Simulation summary

BiLaO2I2 (P4mm); SevenNet-l3i5+D3(BJ) (machine-learned potential); E_f: -2.09 eV per atom
SnSi5 (C2/m); MACE-MPA-0 (machine-learned potential); E_f: 0.07 eV per atom